* a free-standing (112) film of 8 cation layers cut from tetragonal (P42/nmc) Hf0.5Zr0.5O2, indexed on a 3.6 × 3.6 × 5.2 Å cell, Hf and Zr in alternate planes, with 5 H2O taken up on each face per 37 Å² cell: r2SCAN+rVV10 (remark: not checked against measurements; it may have no barrier to the lower form; some molecules are loosely bound and turn easily; sensitive to the arrangement of H; only metastable) mean bond distance of OH bridging 3 cations on the side with the lower vacuum level 2.32 Å, mean net charge per OH from Bader analysis (bound to 3 cations, lower-vacuum-level face) -0.70 e, mean Bader charge of H2O bound to no cations (at the face with the lower vacuum level) 0.00 e, mean bond distance of H₂O attached to 1 cation on the side with the lower vacuum level 2.43 Å, atoms-in-molecules (AIM) charge averaged over H₂O species bonded to 1 cation on the face with the lower-lying vacuum level -0.02 e